Simulation summary

Within AM05, ZrSi4C5 (space group I-4) is found to have an electron effective mass of 0.96 m₀. Within rigid-ion Morse (force field), ZrO2 (space group Pca21) (+1% biaxial strain in the (001) plane) is found to have a strain energy Es of 4.336 meV atom⁻¹ and an average in-plane normal stress (+ tensile, − compressive) of 6.008 GPa.